Crystal	System	Method	Remark	Eb(F) at constant q = 0 (vs. free F atom, Eb > 0 means bound) [eV]	Energy released on binding a free F atom when EF lies at the top of the Si₀.₇₅Ge₀.₂₅ valence band [eV]	BE w.r.t. free F atom (positive = bound, midgap EF in Si₀.₇₅Ge₀.₂₅) [eV]	Energy released on binding a free F atom with the Fermi level at the bottom of the Si₀.₇₅Ge₀.₂₅ conduction band [eV]
SiO2 on Si0.75Ge0.25(001) strained to Si	Si dangling bond (backed by two Si and one Ge, a centre of the Pb family) with added F near the interface, 0.9 Å into the Si0.75Ge0.25 from interface 1	r2SCAN meta-GGA	one site in one model; the site was built around H, so may be tight; a lower structure may be missing; not checked against measurements	5.76	5.76	5.76	5.53